Within transition-state theory on optB88-vdW//r2SCAN+rVV10 (no better than guessing on published processes), the initial uptake of (cyclopentadienyl)trimethoxohafnium with no inhibitor on bare Cu(111) surface relative to amorphous HfO2 with 6.7 OH nm⁻² (at 10 Pa precursor) (remark: r2SCAN+rVV10 missed its lab check on sticking probabilities; first steps on ideal surfaces, not a film's selectivity; one patch of a glass that a learned potential made; this approach missed its lab check on selectivity; uptake on HfO2 may be too high) is found to have an orders of magnitude by which uptake on Cu(111) is faster than on HfO2 at 250 °C of -6.0.